Computed values

At the HSE06@PBE level, a nanosheet of Bi2SSe2 [R-3m] (2-layer slab) shows a calculated smallest valence-to-conduction band gap at the same k-point of 0.904 eV.
According to hybrid DFT (HSE06), a (010)-oriented surface of germanium(IV) selenide (GeSe2) [Fdd2] (22.1-Å-thick slab) has a calculated smallest valence-to-conduction band gap at the same k-point of 1.988 eV. As measured, bulk GeSe2 (P21/c) has a band gap of 2.5 eV (crystalline).